First-principles data

low-density amorphous InGaZnO4 (4.75 g/cm³), Zn atom (bonded to 4 O at 1.89 to 2.04 Å), defect-free, melt-quenched sample 4 / HSE06 on r²SCAN geometries (remark: such values missed their lab check; a learned potential made the glass) / nuclear quadrupole coupling constant C_Q of ⁶⁷Zn: 23.7 MHz